Simulation summary

According to HSE06 on r²SCAN+rVV10 geometries, (La, Y)-codoped HfO2 in the antipolar Pbca structure (3.12% and 3.12% cation substitution, respectively, with compensating vacancies at 1.56% of O sites) (fully relaxed, single Hf30LaYO63 SQS) (remark: not checked against measurements) has a highest occupied state relative to that of the ferroelectric Pca2_1 phase (anion alignment) of -0.08 eV and a conduction band minimum relative to that of the polar Pca21 phase (aligned at the anions) of 0.13 eV.
At the HSE06 on r²SCAN+rVV10 geometries level, Ba+Mo co-substituted ZrO2 with the tetragonal P42/nmc structure (cation-site fractions: 3.12% Ba, 3.12% Mo) (fully relaxed, single Zr30BaMoO64 SQS) (remark: not checked against measurements) shows a highest occupied state relative to that of the ferroelectric Pca2_1 phase (anion alignment) of -0.19 eV and a conduction band minimum relative to that of the polar Pca21 phase (aligned at the anions) of 0.45 eV.
At the HSE06 on r²SCAN+rVV10 geometries level, HfO2:Mg,Ta (6.25 and 12.5 cat%, respectively) in the monoclinic P21/c phase (fully relaxed, single Hf26Ta4Mg2O64 SQS) (remark: not checked against measurements) shows a highest occupied state relative to that of the ferroelectric Pca2_1 phase (anion alignment) of -0.19 eV and a conduction band minimum relative to that of the polar Pca21 phase (aligned at the anions) of -0.05 eV.